Simulation summary

Compound  Space group  Case  Functional  Volume [Å³ per atom]
Ti₂MoN₃  No. 139  8 GPa  PBEsol  9.3